Simulation summary

hexagonal ZrPt₂Ga (P6₃/mmc)
functional: PBEsol
formation energy: -1.0 eV per atom

orthorhombic Mg₂PN₃ (Cmc2₁)
functional: vdW-DF3-opt2
formation energy: -1.1 eV per atom

trigonal HgAlSBr (P3m1)
functional: RPA@r2SCAN
formation energy: -1.0 eV per atom

BaLuAgSe3 (Cmcm)
functional: r²SCAN
formation energy: -1.7 eV per atom

monoclinic CaInGe (C2/m)
functional: HSE06
remark: doubtful: it includes the strain energy of another functional's geometry
formation energy: -0.4 eV per atom

orthorhombic La₂ZnCd (Pmm2)
functional: SOGGA
formation energy: -0.3 eV per atom

orthorhombic CdZn₃TeSSe₂ (Amm2)
functional: vdW-DF3-opt1
formation energy: -0.5 eV per atom

hexagonal Hf₂CSb (P6₃/mmc)
functional: OFR2
formation energy: -0.9 eV per atom

Sr2AuAl7 (P-4m2)
functional: SCAN
formation energy: -0.4 eV per atom

rhombohedral Ba₄CaTe₅ (R3̄m)
functional: MACE-MPA-0 (machine-learned potential)
formation energy: -1.8 eV per atom

orthorhombic In₄AlPAs₄ (Imm2)
functional: HSE06
formation energy: -0.4 eV per atom

AgScS2 (P-4m2)
functional: r2SCAN+SOC
formation energy: -1.3 eV per atom